Simulation summary

rhombohedral CrCl3 (space group R-3), sheet, 2 layers / LDA / max. atomic spin moment ms 2.878 Bohr magnetons
cesium nickel chloride CsNiCl3 (space group #194) / rSCAN / max. atomic spin moment ms 1.570 Bohr magnetons [experimental value: ordered moment = 1 μB (hexagonal, for Ni, 1.6 K)]
ordered In0.2Ga0.2Al0.6N (space group #160), substitutional mercury on the indium site (Hg_In), 1 in 4 / PBE / max. atomic spin moment ms 0.218 Bohr magnetons
zirconium tin molybdenum telluride Zr2SnMoTe8 (space group #10) / HSE03 (remark: not the ground state) / max. atomic spin moment ms 1.552 Bohr magnetons
(001) epsilon-FeSi surface (space group #198), 6.6 Å film / HSE06 / max. atomic spin moment ms 2.742 Bohr magnetons
vanadium manganese oxide VMnO3 (space group #155) / PBE+U / max. atomic spin moment ms 4.167 Bohr magnetons
cesium rhenium chloride Cs2ReCl6 (space group #225) / LDA / max. atomic spin moment ms 2.144 Bohr magnetons
sodium cobalt tin oxide Na2CoSnO4 (space group #12) / r2SCAN / max. atomic spin moment ms 2.579 Bohr magnetons
vanadium tantalum telluride VTaTe4 (space group #10), atomically thin sheet, 1 layer / HSEsol / max. atomic spin moment ms 1.893 Bohr magnetons
scandium bismuth iron oxide ScBi2FeO6 (space group #146) / PBEsol (remark: not the ground state) / max. atomic spin moment ms 3.682 Bohr magnetons
NiAs-type CrTe / HSE06 / max. atomic spin moment ms 3.862 Bohr magnetons [experimental value: ordered moment = 2.45 μB (NiAs type, for Cr)]
tetragonal FeTe (space group P4/nmm), sheet, 1 layer / LDA / max. atomic spin moment ms 1.758 Bohr magnetons
Al3As2Sb (space group I-4m2), Ge substituting for Al (next to 4 As), 1 in 15 / LAK / max. atomic spin moment ms 0.137 Bohr magnetons
chromium tantalum oxide CrTaO4 (space group #65), under -3% of biaxial strain in the (001) plane ({001} on the underlying tetragonal axes) / PBE / max. atomic spin moment ms 2.770 Bohr magnetons
Sc4Y4Si4O19F (space group #1) / r2SCAN / max. atomic spin moment ms 0.226 Bohr magnetons
magnesium zinc oxide Mg2ZnO3 (space group #139), substitutional nitrogen on the oxygen site (N_O) (next to 2 Mg and 4 Zn), under +0.75% of biaxial strain in the (001) plane, 6.67% N / SCAN / max. atomic spin moment ms 0.321 Bohr magnetons